Simulation summary

| compound | symmetry | method | ΔE_mix vs. Cmcm CrB and Cmcm MoB [meV atom⁻¹] |
|---|---|---|---|
| CrMoB2 | Amm2 | PET-OMat-S (machine-learned potential) | 31.55 |